First-principles data

Task: estimate the scalar-relativistic Hartree-Fock result for the Br–Ba pair (neutral atoms, isolated) (lowest state found, E(AB) − E(A) − E(B)) (remark: not checked against measurements).
Answer: interaction energy (1.3 Å apart) 85.99 eV, interaction energy (1.4 Å apart) 61.08 eV, interaction energy (1.5 Å apart) 43.30 eV, interaction energy (1.6 Å apart) 30.25 eV, interaction energy (1.8 Å apart) 13.99 eV and interaction energy (2 Å apart) 5.268 eV

Q: What does rev-vdW-DF2//r²SCAN+rVV10 give for HfCp(NMe2)3 adsorbed on bare bixbyite In2O3(111) (non-dissociative adsorption, θ = 0.56 nm⁻²) (remark: not checked against measurements)?
A: The adsorption energy (negative if bound) is -1.99 eV.

Task: estimate the HISS result for a Zn_{La} center in A-La2O3 (spin magnetic moments of 1 and 0 μB in charge states -2 and -3, respectively) (remark: one charge is never the lowest (negative U); such values missed their lab check).
Answer: relaxation energy (charge -2, from the geometry of charge -3) 1.72 eV, Huang Rhys factor (charge -2, from the geometry of charge -3) 58, effective phonon energy (charge -2, along the -2/-3 configuration coordinate) 26 meV, relaxation energy (charge -3, from the geometry of charge -2) 1.38 eV, Huang Rhys factor (charge -3, from the geometry of charge -2) 61 and effective phonon energy (charge -3, along the -2/-3 configuration coordinate) 19 meV

Q: What does r²SCAN+rVV10//rev-vdW-DF2 give for the reaction CHNH* → CNH* + H* on Si-terminated ZrSi2(021) (axes c < a < b) (remark: the same calculation in rev-vdW-DF2 missed its lab check)?
A: The activation barrier from the adsorbed reactant is 1.07 eV.

Task: estimate the ωB97X-D3(BJ) result for gaseous GeH2(OMe) (name: dihydrido(methoxo)germanium).
Answer: shortest Ge-H distance (center to ligand) 1.543 Å, longest Ge-H distance (center to ligand) 1.554 Å, Ge-O distance 1.780 Å, H-Ge-H angle 112 degrees, smallest H-Ge-O angle 104 degrees and largest H-Ge-O angle 107 degrees

Task: estimate the LDA on r²SCAN+rVV10 geometries result for bulk non-polar orthorhombic (Pbcn) Hf0.5Zr0.5O2 (remark: not checked against measurements).
Answer: energy relative to the bulk monoclinic (P21/c) phase 194.3 meV per cation

Task: estimate the r²SCAN+rVV10 + harmonic transition-state theory on rescaled r²SCAN geometries and vibrations result for migration of the N interstitial in AlTi (P4/mmm) (parallel to the (001) plane, where diffusion is fastest, p(N2) = 1 bar, dilute limit, compound formation neglected) (remark: not checked against measurements; run without spin, though r2SCAN would give the crystal moments; reaching this path from the most stable site may cost more; beyond the dilute limit, so only a formal value).
Answer: log10 of the permeability in atoms/(m s) (100 °C) 21.2, log10 of the permeability in atoms/(m s) (400 °C) 19.7 and log10 of the permeability in atoms/(m s) (800 °C) 19.0

Task: estimate the HSE06 on r²SCAN geometries result for an O atom (bonded to 2 In and 1 Zn; 3.45 Å from the defect) at an O vacancy holding one H (charge +1; as H on metal; the missing O was bonded to 2 Ga and 2 Zn; nearest metals Zn at 1.7 Å, Ga at 1.7 Å, Ga at 2.3 Å, Zn at 2.6 Å and Zn at 3.6 Å) in amorphous InGaZnO4 (remark: such values missed their lab check; a learned potential made the glass).
Answer: quadrupole coupling C_Q of ¹⁷O 4.66 MHz

Task: estimate the RPBE//rev-vdW-DF2 result for the CH2C(C)CH2 adsorbate on Ru(0001) (remark: the same calculation in rev-vdW-DF2 missed its lab check).
Answer: formation energy (against CH4(g) and H2(g)) 4.75 eV

Q: What does PBEsol (partly with r²SCAN force constants) + T-matrix and Boltzmann transport give for a Fe_{Ga} center in monoclinic Ga2O3 (octahedral Ga site, neutral, 5 unpaired electrons, 1e20 defects/cm³, 300 K, relaxation-time approximation) (remark: the same calculation in r2SCAN missed its lab check; leaves out scattering by the defect's spin or reorientation; the change in the bonds probably reaches beyond the atoms calculated)?
A: The phonon frequency (below which 50% of the heat is carried) is 2.2 THz and the phonon mean free path (below which 50% of the heat is carried) is 67 nm.

Q: What does transition-state theory on r²SCAN+rVV10 give for the reaction [C4H9O3P]H* + Ru(EtCp)2 → [C4H9O3P]Ru(EtCp)* + EtCpH (Ru(EtCp)2 = bis(ethylcyclopentadienyl)ruthenium) at a full inhibitor layer of butylphosphonic acid (bound by BuPO3H2 + OH* → PC4H10O3* + H2O; 0.7 per nm²) on methylated amorphous SiO2 with 2.8 × 10¹⁴ Si-CH3/cm² and 1.4 × 10¹⁴ OH/cm² (SiOCH model) (1.45 nm² surface unit cell, gas-phase pressure of 10 Pa) (remark: not checked against measurements; one patch of a glass that a learned potential made; the slab may have a lower form; with estimated vibrations)?
A: The log10 of the net rate per site in s⁻¹, ignoring competing reactions (150 °C) is -14.7, the log10 of the net rate per site in s⁻¹, ignoring competing reactions (250 °C) is -12.1 and the log10 of the net rate per site in s⁻¹, ignoring competing reactions (350 °C) is -10.3.

Q: What does a collision-limit estimate on ωB97M(2)//PBE0-D3(BJ) give for the gas-phase reaction TaCl5 → TaCl4 + Cl (remark: not checked against measurements)?
A: The log10 of an upper bound on the high-pressure rate constant in s⁻¹ (200 °C) is -21.2, the log10 of an upper bound on the high-pressure rate constant in s⁻¹ (300 °C) is -14.5 and the log10 of an upper bound on the high-pressure rate constant in s⁻¹ (400 °C) is -9.8.

Task: estimate the HSE06 on r²SCAN+rVV10 geometries result for polar orthorhombic (Pca21) Hf0.5Zr0.5O2 with V on 6.25% of the cation sites and N on 3.12% of the anion sites (stress-free, one quasi-random Hf15Zr15V2O62N2 cell, uniform polarization reversal through the tetragonal structure).
Answer: computed band gap (at the transition state) 3.51 eV

Q: What does ωB97M-V/SMD//B3LYP-D4 give for the sixth intermediate in the aqueous cleavage of the Si-N bond of Si(NH2)3-NHSiH3 (a cluster model of silicon nitride) by acid hydrolysis with H3O⁺ (3 further explicit waters, etchant at 1 mol/L, associative path; at this point: adduct)?
A: The Si-N Wiberg bond order (bond to the leaving group) is 0.40, the intrinsic atomic orbital charge on the central Si is 1.73 e and the intrinsic atomic orbital charge on the leaving N is -0.92 e.

Task: estimate the harmonic transition-state theory on r²SCAN+rVV10//rev-vdW-DF2 result for the reaction Al(CH3)3F* → Al(CH3)3* + F* on Rh(111) (remark: the same calculation in rev-vdW-DF2 missed its lab check on barriers; a bond is so stretched that an adsorbate may be little more than its pieces; a pose with a barely broken bond is lower; only an estimate, as no saddle converged; the slab's lower magnetic state isn't used).
Answer: log10 of the forward rate constant in s⁻¹ (200 °C) 10.7, log10 of the forward rate constant in s⁻¹ (300 °C) 10.8 and log10 of the forward rate constant in s⁻¹ (400 °C) 11.0

Task: estimate the r²SCAN + Landauer transport result for the B20 CoSi(001) / one sheet of graphene / B20 CoSi(001) junction (listed from the bottom up, matched at 4:15:4 surface cells, strained by up to 1.5%, each crystal's close-packed rows turned from the last one's by 7° then 7°, taking the sheet's zigzag rows) (remark: this method missed its lab check on sharp joins of pure metals; an idealized interface; sensitive to the cell, as the crystal has few channels; its magnetic state is unsure; a lower structure may exist).
Answer: specific resistance 817 fΩ m², mean electron reflection probability 98.2 % and Landauer conductance per area 0.001202 ×10¹⁵ S/m²

Q: What does r²SCAN+rVV10 give for t-Hf0.5Zr0.5O2:Ba (P42/nmc) with 6.25% Ba on the cation sublattice and 3.12% charge-compensating V_O on the O sublattice (fully relaxed Hf15Zr15Ba2O62 supercell, one special quasi-random structure) (remark: this method missed its lab check; the tetragonal cell is distorted, and is tetragonal only on average; linear only in small fields)?
A: The mean static permittivity (at fixed strain) is 39.4, the lowest principal static permittivity (at fixed strain) is 26.3, the middle principal static permittivity (at fixed strain) is 29.3 and the highest principal static permittivity (at fixed strain) is 62.7.

Q: What does r2SCAN meta-GGA give for tetragonal (P42/nmc) HfO2 with Ca on 3.12% of the cation sites and compensating vacancies on 1.56% of the O sites (clamped to the polar phase's (001) plane at -2% biaxial strain, in its own lowest orientation, one quasi-random Hf31CaO63 cell) (remark: not checked against measurements)?
A: The shortest edge of the pseudocubic cell is 4.933 Å, the middle edge of the pseudocubic cell is 5.115 Å and the longest edge of the pseudocubic cell is 5.146 Å.

Task: estimate the r²SCAN+rVV10 result for the reaction H* + H* → H2(g) (recombinative desorption) at neighbouring atoms of two dimers in one row (Si-H and Si-H) on otherwise clean Si(001) 2×1 surface with one substitutional C atom dimerised with the first atom (lateral cell area of 2.36 nm²).
Answer: zero-point correction to the activation barrier -0.12 eV and zero-point correction to the reaction energy (to the separated products) -0.15 eV

Task: estimate the RPBE result for trivalent Si center back-bonded to two N atoms and one O atom near the Si(001)/Si2N2O interface (3.4 Å into the amorphous Si2N2O from interface 2, total charge 0, reaction: Si-H + NH3 → Si-NH2 + H2) (remark: one path at one site in one model; the bonds that change differ from those named; not checked against measurements).
Answer: forward barrier 2.31 eV, reverse barrier 0.79 eV and reaction energy (final less initial state) 1.51 eV

Q: What does r²SCAN-D4//ωB97X-D3(BJ) give for the gas-phase dissociative ionization e⁻ + (SiMe2OMe)2O → CH3OSi(CH3)OSi(CH3)2OCH3 + CH3⁺ + 2 e⁻ (parent molecule: 1,3-dimethoxytetramethyldisiloxane) (remark: not checked against measurements)?
A: The thermochemical threshold energy at 0 K is 13.89 eV.

Q: What does r²SCAN+rVV10 give for antipolar orthorhombic (Pbca) HfO2 with Si on 6.25% of the cation sites (clamped to the polar phase's (001) plane at +1% biaxial strain, in its own lowest orientation, one quasi-random Hf30Si2O64 cell)?
A: The volume per cation site is 33.04 Å³ and the mean in-plane stress (positive if tensile) is 4.8 GPa.

Task: estimate the PBE0-D3(BJ)//ωB97X-D3(BJ) result for the gas-phase dissociative ionization e⁻ + CMe2 → CMe + CH3⁺ + 2 e⁻ (remark: not checked against measurements; a ground state's spin is unsure).
Answer: thermochemical threshold energy at 0 K 13.49 eV

Task: estimate the B2GP-PLYP-D3(BJ)//ωB97X-D3(BJ) result for the gas-phase dissociation ZrF4(PMe3) → ZrF3(PMe3) + F (remark: not checked against measurements).
Answer: bond dissociation energy at 0 K 6.70 eV

Q: What does r²SCAN on r²SCAN+rVV10 geometries give for an S atom (in C4H4S; bonded to C, and to 2 Mo of the surface) of reacted thiophene (rearranged) on bare Mo(110) (coverage 0.89 per nm²) (remark: other products may be lower)?
A: The Bader charge of S (ground state) is -0.41 e, the Bader charge of S (with the core hole, counting its charge) is -0.39 e and the adsorbate's gain of Bader electrons with the core hole (which overstates the charge transfer) is 0.82.

Task: estimate the r²SCAN + a Boltzmann size-effect model result for GaAuLi2 (F-43m) (monocrystalline with (001) top facet, current flow along [110], zero surface specularity) (remark: not checked against measurements; its bulk resistivity comes from a calculation that missed its lab check).
Answer: square-wire resistivity at 295 K (5 nm wide) 26.4 μΩ cm, square-wire resistivity at 295 K (10 nm wide) 17.1 μΩ cm and square-wire resistivity at 295 K (20 nm wide) 12.6 μΩ cm

Q: What does RPBE//r²SCAN+rVV10 give for the reaction OH(surface) + 1/2 F2(g) → F(surface) + 1/2 O2(g) + 1/2 H2(g) on hydroxylated anatase TiO2(001), with 4.7 terminal OH per nm², after replacing 3.1 OH per nm² by F (A = 1.28 nm² per surface cell) (remark: not checked against measurements; a rebuilt layer, which a real surface needn't reach)?
A: The mean reaction energy (from zero up to this coverage) is -0.85 eV.

Q: What does transition-state theory on rev-vdW-DF2//r²SCAN+rVV10 give for the reaction O-H* + Ru(EtCp)2 → O-Ru(EtCp)* + EtCpH (Ru(EtCp)2 = bis(ethylcyclopentadienyl)ruthenium) at a full inhibitor layer of butylphosphonic acid (bound by BuPO3H2 + OH* → PC4H10O3* + H2O; 5.4 per nm²), less one molecule per cell, on non-crystalline Al2O3 with 7.2 surface OH groups per square nanometer (1.11 nm² surface unit cell, gas-phase pressure of 10 Pa) (remark: not checked against measurements; a structure isn't fully relaxed; from a constrained structure, not a true saddle; one patch of a glass that a learned potential made; the final products' energy is unknown; the reference layer relaxed to a lower form; the slab has a lower form; with estimated vibrations)?
A: The log10 of the net rate per site in s⁻¹, ignoring competing reactions (150 °C) is -72.5, the log10 of the net rate per site in s⁻¹, ignoring competing reactions (250 °C) is -59.1 and the log10 of the net rate per site in s⁻¹, ignoring competing reactions (350 °C) is -50.0.

Task: estimate the r2SCAN meta-GGA result for an O atom (bonded to 3 In and 1 Ga; 3.59 Å from the defect) at an O vacancy holding one H (charge +1; as H on metal; the missing O was bonded to 1 In and 2 Ga; nearest metals Ga at 2.1 Å, Ga at 2.5 Å, In at 3.1 Å, Ga at 3.2 Å and Ga at 3.6 Å) in amorphous ternary oxide containing indium and gallium in a mole ratio of 2 to 1 (remark: such values missed their lab check; a learned potential made the glass).
Answer: quadrupole coupling C_Q of ¹⁷O -1.97 MHz and field-gradient asymmetry η 0.61

Task: estimate the r²SCAN+rVV10 on rev-vdW-DF2 geometries result for an ordered monolayer of the thiol C12H10S (R-SH → RS* + ½ H2, R = biphenyl-4-yl) on clean copper (100) surface (remark: this kind of calculation missed its lab check; without the metal adatoms that real thiolates bind).
Answer: packing density with the lowest energy per molecule (out of 3.94, 4.51 and 5.26) 4.51 molecules/nm²

Q: What does r²SCAN+rVV10 give for a t-ZrO2 (001) slab in vacuum (P42/nmc, 6 cation layers) (indexing cell: 3.6 × 3.6 × 5.2 Å, supercell: 2×1, surfaces: bare) (remark: not checked against measurements)?
A: The spacing between cation layers 1 and 2 (counted from the surface, mean of both faces) is 2.647 Å, the spacing between cation layers 2 and 3 (counted from the surface, mean of both faces) is 2.628 Å and the spacing between cation layers 3 and 4 (counted from the surface, mean of both faces) is 2.619 Å.

Q: What does r2SCAN meta-GGA give for CaF2 (Fm-3m) (fluorite-type structure, in shear on (001) along [100], other stresses relaxed) (remark: past the first instability in r2SCAN)?
A: The true shear stress (at 45.5% shear strain) is 11.0 GPa and the true shear stress (at 49% shear strain) is 10.6 GPa.